- a-InGaZnO$_4$ (low density, 5.53 g/cc), hydroxyl's O at interstitial H (charge +1): HSE06 ΔSCF on r2SCAN geometries (remark: a learned potential made the glass; without the cell's charged background, about 0.2 eV higher per unit of positive charge; some sites aren't minima in HSE06; some sites include a lasting rearrangement of the glass) ΔE$_B$(O 1s) relative to the O average in the defect-free film (mean of 32 sites) 1.61 eV, O 1s chemical shift with respect to the average O 1s binding energy in the defect-free film, lowest of 32 sites 0.58 eV, O 1s core-level binding energy shift relative to the O average in the defect-free film (maximum over 32 sites) 2.64 eV, ΔE$_B$(O 1s) averaged over the 5 sites with a first coordination shell of 1 Ga and 2 Zn, measured from the mean O value in the film without defects 2.19 eV, O 1s ⟨ΔE$_b$⟩ over the 4 sites with bonds to 2 In (zero at the mean O binding energy of the film without defects) 1.30 eV, ΔE$_B$(O 1s) averaged over the 5 sites with a first coordination shell of 2 In and 1 Zn, measured from the mean O value in the film without defects 1.41 eV